sodium bismuth oxide Na<sub>3</sub>BiO<sub>4</sub> (P2/c, #13), (10-1) slab
functional: r2SCAN meta-GGA
surface energy: 0.61 J/m²

BaSeF (C2/m), (110) surface
functional: r2SCAN+rVV10
surface energy: 0.56 J/m²

LaIrSn intermetallic (P-62m, #189), (10-10) slab
functional: r2SCAN meta-GGA
surface energy: 1.14 J/m²

niobium copper silicide NbCuSi (P4/nmm, #129), (111) slab
functional: r2SCAN meta-GGA
surface energy: 1.95 J/m²

RbTlGeS<sub>3</sub>(11-1) surface (C2/m, #12)
functional: r2SCAN+rVV10
surface energy: 0.23 J/m²

barium niobium oxide Ba<sub>2</sub>Nb<sub>2</sub>O<sub>7</sub> (Cmcm, #63), (010) slab
functional: r2SCAN meta-GGA
surface energy: 0.31 J/m²

Cu<sub>2</sub>HgGeSeS<sub>3</sub>(001) surface (Cm, #8)
functional: r2SCAN meta-GGA
surface energy: 0.35 J/m²

titanium molybdenum boride Ti<sub>3</sub>Mo<sub>3</sub>B<sub>4</sub> (Amm2, #38), (102) slab
functional: r2SCAN meta-GGA
surface energy: 3.23 J/m²

ScInTe3 (C2/m), (20-1) surface
functional: r2SCAN meta-GGA
surface energy: 0.12 J/m²

ZnSnAsP(010) surface (Cc, #9)
functional: r2SCAN+rVV10
surface energy: 0.86 J/m²

alumina (Al<sub>2</sub>O<sub>3</sub>) (R-3, #148), (11-23) slab
functional: r2SCAN meta-GGA
surface energy: 1.63 J/m²
measured: Al2O3 (phase not stated): mean surface energy = 0.905 J/m² (polycrystal)

Ga<sub>2</sub>Si<sub>2</sub>O<sub>7</sub>(001) surface (P2<sub>1</sub>/c, #14)
functional: r2SCAN meta-GGA
surface energy: 0.94 J/m²